Simulation summary

r2SCAN predicts that In at the Mg position (In_Mg) in Ca1 Cu1 Mg1 (space group Pbcm, No. 57) (1 in 8) has a substitution energy of -0.73 eV.
PBEsol predicts that Pb at the Sb position (Pb_Sb) in half-Heusler ZrRuSb (1 in 8) has a substitution energy of 1.59 eV.
r2SCAN gives Ag at the Pd position (Ag_Pd) in Ba1 Pd1 Zn2 (space group Cmcm, No. 63) (1 in 8) a substitution energy of 1.12 eV.
r²SCAN+SOC predicts that Nb at the Sc position (Nb_Sc) (site 2 of 2) in As5 Ge1 Sc8 (space group I-4, No. 82) (1 in 16) (remark: doubtful: it includes the strain energy of another functional's geometry) has a substitution energy of 1.23 eV.
r2SCAN gives Ti substituting for Ru in RuB2 (space group Pmmn) (1 in 8) a substitution energy of -0.85 eV.
PET-MAD-S 1.6 (machine-learned potential) predicts that Zr substituting for V in V3Ni (space group Pm-3n) (1 in 24) has a substitution energy of 1.04 eV.
PBEsol predicts that Li substituting for Ag (next to 9 Ag and 1 Sc) in ScAg5 (space group P4/mmm) (1 in 20) has a substitution energy of -0.40 eV.
PBEsol predicts that Co substituting for W in tetragonal WO3 (space group P4/ncc) (1 in 8) has a substitution energy of 8.95 eV.
GAM gives In at the Mg position (In_Mg) in Mg1 Mo1 Rh2 (space group P4/mmm, No. 123) (1 in 8) a substitution energy of -0.38 eV.
WC gives Si at the Ga position (Si_Ga) in Co3 Ga1 Hf3 (space group Cmcm, No. 63) (1 in 6) (remark: doubtful: it includes the strain energy of another functional's geometry) a substitution energy of -0.64 eV.
PBEsol predicts that B at the Si position (B_Si) in zinc orthosilicate-V (1 in 4) has a substitution energy of 3.63 eV.
LDA gives Si at the Al position (Si_Al) (site 2 of 2) in Ag3 Al2 Cu1 (space group P3m1, No. 156) (1 in 8) (remark: doubtful: it includes the strain energy of another functional's geometry) a substitution energy of 0.66 eV.